Compound	Symmetry	Case	Theory	Remark	Result	lab value
La₂Sc₂In₂O	I4/mmm	-	HSEsol	doubtful: the average over energy may be far from the value at the Fermi level itself, and can even change the other way	electronic DOS in a window of about ±0.2 eV centered on the Fermi energy 0.239 states/eV per atom	-
full-Heusler MnCo₂Si	-	+2.4% biaxial strain parallel to (001), zero out-of-plane strain	TM	-	electronic DOS in a window of about ±0.2 eV centered on the Fermi energy 0.329 states/eV per atom; Fermi-surface average of v_F 4.829 10⁵ m/s; degree of spin polarisation around E_F 99.90 %; max. atomic spin moment m_s 3.020 μB; strain-induced change in total energy 19.96 meV/atom; average in-plane stress (tensile positive) 11.88 GPa	unstrained MnCo2Si (L21, Fm-3m): ordered moment 3.6 μB (for Mn)
MnPd₂Ga	Fm-3m	-	OFR2	-	electronic DOS in a window of about ±0.2 eV centered on the Fermi energy 0.462 states/eV per atom; Fermi-surface average of v_F 6.949 10⁵ m/s; degree of spin polarisation around E_F -18.33 %; max. atomic spin moment m_s 3.896 μB	-
PtPd₂Te₃Se₃	R3	-	rev-vdW-DF2	-	electronic DOS in a window of about ±0.2 eV centered on the Fermi energy 0.454 states/eV per atom	-
MnIr₂Sn₄	R-3m	-	vdW-DF-cx	not the ground state	electronic DOS in a window of about ±0.2 eV centered on the Fermi energy 0.675 states/eV per atom; degree of spin polarisation around E_F -35.84 %; max. atomic spin moment m_s 3.202 μB	-
LaZnGa	P6₃/mmc	-	r²SCAN	-	electronic DOS in a window of about ±0.2 eV centered on the Fermi energy 0.525 states/eV per atom	-
NbV₄Rh	F-43m	+1.5% uniaxial deformation along [001]	HSE	-	electronic DOS in a window of about ±0.2 eV centered on the Fermi energy 0.803 states/eV per atom; strain-induced change in total energy 1.651 meV/atom; uniaxial stress (tension positive) 2.422 GPa	-
Se	Pm-3m	-	WC	-	electronic DOS in a window of about ±0.2 eV centered on the Fermi energy 0.502 states/eV per atom; Fermi-surface average of v_F 15.76 10⁵ m/s	-
GeSn8C	R3m	at 1.5 GPa	BEEF-vdW	-	electronic DOS in a window of about ±0.2 eV centered on the Fermi energy 0.220 states/eV per atom	-
CoNiS₃	R-3	-	LAK	-	electronic DOS in a window of about ±0.2 eV centered on the Fermi energy 0.698 states/eV per atom	-
Nb₈Si	I4/mmm	-	HSE	-	electronic DOS in a window of about ±0.2 eV centered on the Fermi energy 0.762 states/eV per atom	-
HfCoC₂	P4/nmm	-	HSE	-	electronic DOS in a window of about ±0.2 eV centered on the Fermi energy 0.292 states/eV per atom	-
Ti₆HfAl	P-6m2	-	r²SCAN	-	electronic DOS in a window of about ±0.2 eV centered on the Fermi energy 0.812 states/eV per atom	-
Fe₃InSn₂	P6/mmm	-	TASK	not the ground state	electronic DOS in a window of about ±0.2 eV centered on the Fermi energy 0.461 states/eV per atom; degree of spin polarisation around E_F -37.98 %; max. atomic spin moment m_s 2.576 μB	-
TiCuB	P-3m1	+3% biaxial strain parallel to (0001), zero out-of-plane strain	GGA-PBEsol	doubtful: the average over energy may be far from the value at the Fermi level itself, and can even change the other way	electronic DOS in a window of about ±0.2 eV centered on the Fermi energy 0.461 states/eV per atom	-
Ni₄Au₃	I4/mmm	-	HSE	-	electronic DOS in a window of about ±0.2 eV centered on the Fermi energy 0.271 states/eV per atom; degree of spin polarisation around E_F -20.76 %; max. atomic spin moment m_s 0.835 μB	-
GeSiCSn	Pmm2	-	MN15-L	-	electronic DOS in a window of about ±0.2 eV centered on the Fermi energy 0.145 states/eV per atom	-
SnSi₄CGe₄	I-4m2	-	r²SCAN	-	electronic DOS in a window of about ±0.2 eV centered on the Fermi energy 0.133 states/eV per atom	-
Sc4Ru	R-3m	-	PBEsol+SOC	-	electronic DOS in a window of about ±0.2 eV centered on the Fermi energy 1.135 states/eV per atom	-
Y₂Ni₃	Cmce	-	OFR2	-	electronic DOS in a window of about ±0.2 eV centered on the Fermi energy 0.721 states/eV per atom	-
Mg₄Pd₃Zn	R-3m	-	r²SCAN	-	electronic DOS in a window of about ±0.2 eV centered on the Fermi energy 0.337 states/eV per atom; G_H 32.64 GPa; Young's modulus E in the Hill approximation 87.46 GPa; elastic tensor component C11 158.2 GPa; elastic tensor component C12 66.16 GPa; elastic tensor component C13 49.17 GPa	-
TiAg₂Al	P4/mmm	lattice parameters set to TiCu₂Al values	rMS-RPBEl	-	electronic DOS in a window of about ±0.2 eV centered on the Fermi energy 0.752 states/eV per atom; Fermi-surface average of v_F 4.331 10⁵ m/s	-
Rh₃Au₅	I-4m2	-	HSE	-	electronic DOS in a window of about ±0.2 eV centered on the Fermi energy 0.554 states/eV per atom	-
Ni₄CuIn	F-43m	-	PBEsol+SOC	-	electronic DOS in a window of about ±0.2 eV centered on the Fermi energy 0.955 states/eV per atom	-